| Compound | System | Functional | Remark | Fermi contact coupling of 17O at the atom carrying the most spin, charge state 0 [MHz] |
|---|---|---|---|---|
| near-interface Al_Zr in an a-ZrO2/a-Al2O3 stack | site in the amorphous ZrO2 film, 4.7 Å off interface 1, CN = 6 (O) | HSE06 | one site in one model; this method missed its lab check | -52.0 |
| In on Hf's site near the interface of amorphous HfO2 on amorphous InGaZnO4 | 1.5 Å into the amorphous HfO2 from interface 1, at a site bonded to 6 O | HSE06 | one site in one model; this method missed its lab check | -47.3 |